Simulation summary

* Ca3Fe2O5Cl2 (I4/mmm, no. 139): r²SCAN+U+rVV10 EFG Vzz (Fe) 6.80 ×10²¹ V/m², electric field gradient asymmetry η at the iron nucleus 0.00, EFG Vzz (Cl) 0.85 ×10²¹ V/m², electric field gradient asymmetry η at the chlorine nucleus 0.00, modulus of the chlorine nuclear quadrupole coupling e²Qq/h 1.68 MHz, highest Cl NQR frequency 0.838 MHz